First-principles data

scalar-relativistic LDA run on Au–Pb pair (neutral atoms, isolated), energies in the center-of-mass system, collision at zero impact parameter, lowest state found (remark: not checked against measurements; lacks spin-orbit coupling, which matters here) finished: distance of closest approach r0 at E = 1 eV = 1.987 Å, distance of closest approach r0 at E = 3 eV = 1.918 Å, distance of closest approach r0 at E = 10 eV = 1.773 Å, distance of closest approach r0 at E = 30 eV = 1.576 Å, distance of closest approach r0 at E = 100 eV = 1.315 Å
scalar-relativistic MP2 run on Li–Ni pair (neutral atoms, isolated), lowest state found, E(AB) − E(A) − E(B) (remark: not checked against measurements) finished: pair potential V(r) at r = 0.3 Å = 713.4 eV, pair potential V(r) at r = 0.35 Å = 480.3 eV, pair potential V(r) at r = 0.4 Å = 336.6 eV, pair potential V(r) at r = 0.45 Å = 243.8 eV, pair potential V(r) at r = 0.5 Å = 181.0 eV, pair potential V(r) at r = 0.6 Å = 102.9 eV
harmonic transition-state theory on rev-vdW-DF2 run on the reaction Rh(acac)* → Rh(CH3C(O)CHC(CH2)O)* + H* on Si-terminated MnP-type RhSi(011) (axes b < a < c), acac: acetylacetonate (remark: this method missed its lab check on barriers; the barrier may be too low, as DFT didn't follow the whole path) finished: log10 of the forward rate constant in s⁻¹ at 200 °C = 7.4, log10 of the forward rate constant in s⁻¹ at 300 °C = 8.5, log10 of the forward rate constant in s⁻¹ at 400 °C = 9.2, log10 of the site-normalized backward rate constant in s⁻¹ at unit coverages, 300 °C = 13.1
transition-state theory on optB88-vdW//r²SCAN+rVV10 run on bare Cu(111), (cyclopentadienyl)tris(dimethylamido)hafnium adsorbed on a full inhibitor layer of aniline (bound by aniline → C6H6N* + ½ H2; 5.4 per nm²), less one molecule per cell,, 1.48 nm² cell, gas at 10 Pa (remark: not checked against measurements; with estimated vibrations) finished: common logarithm of the fraction of sites occupied by the intact molecule at equilibrium at 250 °C, disregarding reactions = -8.2
r²SCAN+rVV10 run on OH-terminated α-cristobalite SiO2(101) with 4.9 single Si-OH groups per nm², gain peak (mostly the symmetric C-H stretch of CH3 bonded to N) in the infrared difference spectrum (after less before, reacting groups only, field normal to the surface, 20 cm-1 line width) of the step O-Hf(C5H5)(NMe2)2* → O-HfH(C5H5)(NMe2)* + MeN=CH2 (earlier: HfCp(NMe2)3 binds at O-H and loses NMe2 as HNMe2), A_cell = 1.6 nm² (remark: not checked against measurements; the product may have lower forms) finished: gain in integrated IR intensity per cell, taken as that of one line of matching height = 18 km/mol
PBE0-D3(BJ) run on gas-phase reaction Sn(NMe2)2(OiPr)2 → Sn(NMe2)(OiPr)2 + NMe2 finished: r(Sn-N), leaving ligand, reactant geometry = 2.002 Å, summed Wiberg-Mayer bond order to the departing ligand = 0.82, relaxed force constant of the bond that breaks = 283 N/m, q_Bader(LG), reactant (LG = leaving group) = -0.51 e, electronic bond dissociation energy without fragment relaxation = 269 kJ mol⁻¹
r²SCAN+rVV10 run on Hf substituting for W adjacent to V_S in free-standing monolayer 2H-WS2 (remark: such values missed their lab check) finished: ε(0/-) − Ev = 0.69 eV, Ec − ε(0/-) = 1.29 eV, vacuum-aligned ε(0/-1) = -5.27 eV, ε(-/2-) − Ev = 1.70 eV, Ec − ε(-/2-) = 0.27 eV, vacuum-aligned ε(-1/-2) = -4.25 eV
HSE06 on r²SCAN geometries run on indium interstitial in methylated silica glass (SiCOH) with two methyls per three silicon atoms, charge 0 e, most stable site in each amorphous cell, cell-averaged (remark: not checked against measurements; the glass is a bond-switching model) finished: incorporation energy relative to an isolated In atom = 0.01 eV
r²SCAN-D4//PBE0-D3(BJ) run on the gas-phase reaction Ge(OtBu)4 + NH3 → Ge(NH2)(OtBu)3 + tBuOH (remark: not checked against measurements) finished: heat of reaction at 298 K (ΔH, negative if exothermic) = 35.0 kJ mol⁻¹
a collision-limit estimate on CCSD(T)//PBE0-D3(BJ) run on gas-phase reaction Zn(nPr)Cl → ZnCl + nPr (remark: not checked against measurements) finished: upper bound on log10(k∞/s⁻¹) at 200 °C = -15.8, upper bound on log10(k∞/s⁻¹) at 300 °C = -9.8, upper bound on log10(k∞/s⁻¹) at 400 °C = -5.5
r²SCAN ΔSCF on r²SCAN+rVV10 geometries run on H–Ge(100)(2×1) with one Ge–H bond per dimer atom, C atom (in C9H24HfN3; bonded to 2 H, N and C; one of 3 alike) of the adsorbed product of the step Ge-H* + Hf(NEtMe)4 → Ge-Hf(NEtMe)3* + HNEtMe, coverage = 0.78/nm2 (remark: its lab check passed, but had no case like this; the product may have lower forms) finished: C 1s core-electron binding energy (CEBE) from the adsorbate-free substrate's vacuum level on a scale anchored to one measured line = 290.62 eV
PBEsol on HSE06 geometries run on Si2N2O (disilicon dinitride oxide) [#36], silicon vacancy (VSi), charge -3, spin 1/2, about C1 symmetry, nucleus: Si with 2 O at 1.67 Å and 2 N at 1.67 to 1.74 Å, part of the defect, 1.67 Å from the atom with the most spin (remark: the isotropic part lacks core polarization) finished: Fermi-contact hyperfine coupling a for silicon-29 = 18.9 MHz, anisotropic HF interaction constant b for ²⁹Si (defined by A∥ = a + 2b) = -2.14 MHz
optB88-vdW//rev-vdW-DF2 run on CO on the (111) surface of iridium precovered with 9.7 oxygen atoms per nm², lateral cell area: 1.03 nm² (remark: the same calculation in rev-vdW-DF2 missed its lab check on clean surfaces; the layer rearranges into a higher form than its reference, and a lower one may exist; the search may have missed a lower arrangement of the layer) finished: adsorbate binding energy (negative = attractive) = -1.48 eV, ΔΔE_ads vs. clean surface (positive = weaker binding) = 0.66 eV
LC-ωPBE-D3(BJ)/SMD//B3LYP-D4 with no outer waters run on the aqueous equilibrium [Ge(OH)6]²⁻ + C2H5NO2 ⇌ [Ge(C2H4NO2)(OH)5]²⁻ + H2O, ligand, in any protonation state: glycinate (remark: not checked against measurements, and ωB97M-V/SMD's mean absolute error on binding constants is 8.1 log units) finished: logarithm of the equilibrium constant (log_10 K) at 25 °C = 5.2
r2SCAN meta-GGA run on β-gallium oxide [#12], nitrogen dopant on an oxygen site (NO), O site, CN = 4 (Ga), d_avg = 2.01 Å, M = 1 μB (q = 0), 0 μB (q = -1), metastable at q = 0 (remark: from an extrapolated curve; such barriers missed their lab check, and real ones can be far lower) finished: ΔEb for e⁻ capture (Marcus), initial charge state 0 = 0.19 eV
transition-state theory on r²SCAN+rVV10 run on bare W(110), tetrakis(dimethylamido)hafnium adsorbed on a full inhibitor layer of ethanethiol (bound by EtSH → C2H5S* + ½ H2; 6.1 per nm²), less one molecule per cell,, 1.48 nm² cell, gas at 10 Pa (remark: not checked against measurements; with estimated vibrations) finished: common logarithm of the fraction of sites occupied by the intact molecule at equilibrium at 250 °C, disregarding reactions = -9.4